Task: estimate the r2SCAN ΔSCF on r2SCAN+rVV10 geometries result for a surface Mo atom (bonded to H and 10 Mo, and to S of the adsorbate; 0.1 Å above the adsorbate-free surface's top heavy atom) beside reacted PhSH (split into C6H5S (on Mo) and H (on Mo)) on pristine Mo(110) (coverage 0.89 per nm²) (remark: its lab check passed, but had no case like this; other products may be lower).
Answer: Mo 3d5/2 binding energy (referenced to the Fermi level, calibrated to one measured line) 227.83 eV, binding energy offset of the molybdenum 3d5/2 photoemission peak from the substrate's own peak -0.07 eV, initial-state Mo 3d5/2 chemical shift referenced to the substrate signal 0.09 eV and final-state contribution to the Mo 3d5/2 core-level shift relative to the substrate peak -0.16 eV

Task: estimate the r2SCAN ΔSCF result for a Mo atom (bonded to 10 Mo at 2.63 to 3.14 Å and 2 Al at 2.88 to 3.00 Å; in the electrode's outer plane) in a stack of a-Al₂O₃ with Mo(110) top and bottom electrodes (remark: atoms' shifts narrowly missed their lab check; one small model of the interface; the stack has a lower, rebuilt form).
Answer: Mo 3d5/2 binding energy relative to the Fermi level, calibrated to one measured line 227.89 eV and Mo 3d binding energy shift relative to the average peak position in the electrode interior -0.19 eV

Q: What does PBEsol ΔSCF on r2SCAN+rVV10 geometries give for a Mo atom (bonded to 2 O and 2 Cl, and to Ni of the surface) of intact adsorbed MoO2Cl2 on bare, unpassivated (110) NiAl (coverage 1.08 per nm²) (remark: its lab check passed, but had no case like this; its calibration, in a metal, may not carry over; less sure for a transition metal in a compound)?
A: The Mo 3d5/2 binding energy (referenced to the Fermi level, calibrated to one measured line) is 229.09 eV.